Rh5Pt (space group Cmmm) by r2SCAN+rVV10 => formation energy 0.0 eV per atom
Co3MoSi4 (space group R3), -1% biaxial strain in the (0001) plane by GGA-PBEsol => near-Fermi-level density of states (DOS, window half-width ≈ 0.2 eV) 0.738 states/eV per atom, E(ε) − E(0) 2.507 meV per atom, average in-plane normal stress (+ tensile, − compressive) -3.458 GPa
NbO2 (space group Fmm2) by r2SCAN+D3(BJ) => crystal density 5.546 g/cc, nearest-neighbor distance averaged over all atoms 2.011 angstrom, a-axis length 2.935 angstrom, unit-cell edge length b 9.872 angstrom, unit-cell parameter c 5.162 angstrom, mean Nb-site bond distance (CN = 6) 2.071 angstrom [experimental value: NbO2 (I41/a): density = 5.9 g/cm³ (single crystal, 293 K)]
WMnFeGa (space group P4222), at 10 GPa by LAK => near-Fermi-level density of states (DOS, window half-width ≈ 0.4 eV) 0.298 states/eV per atom
Bi2Sr2BaO6 (space group I4/mmm) by SCAN+rVV10 => CBM effective mass 0.58 mₑ
Li7VO6 (space group R3) by PET-OMat-S+D3(BJ) (machine-learned potential) => elastic stiffness constant C44 78.94 GPa, ν (Hill average) 0.261, longitudinal sound velocity vl (polycrystalline) 8.241 km s⁻¹, polycrystalline shear wave velocity 4.688 km s⁻¹, Debye temperature ΘD from the average sound velocity 762.0 K
C28H26Sn2 (space group P-1) by HSE06+D3 (remark: doubtful) => hole eff. mass (directional harmonic avg.) 3.428 mₑ
InScB2N4 (space group P3m1) by LDA => average volume per atom 10 Å3/atom